Calculated properties

HSE06 run on Co4NiAu (space group P4/mmm) finished: E_f = -0.06 eV/atom
HSE06 run on Pd2Al (space group C2/m) finished: E_f = -0.88 eV/atom
LDA run on BSeF (space group R3m) (remark: doubtful: it includes the strain energy of another functional's geometry) finished: E_f = -1.39 eV/atom
rSCAN run on Sn6Zr (space group Fm-3m) (remark: doubtful: it includes the strain energy of another functional's geometry) finished: E_f = 0.03 eV/atom
optB88-vdW run on ScPt2Ga (space group P63/mmc) finished: E_f = -1.04 eV/atom
r2SCAN+D4 run on InCu2BTe2Se2 (space group P1) finished: E_f = -0.20 eV/atom
r2SCAN run on Cu2CaSe2 (space group P-3m1) finished: E_f = -0.97 eV/atom
mBEEF run on CaLa2ZrO6 (space group R3) finished: E_f = -3.69 eV/atom